Bi2InTeSe3Cl (Cm) by rev-vdW-DF2 (remark: doubtful: it includes the strain energy of another functional's geometry) -> mixing enthalpy with respect to C2/m Bi2InSe4Cl and C2/m Bi2InTe4Cl -0.914 meV/atom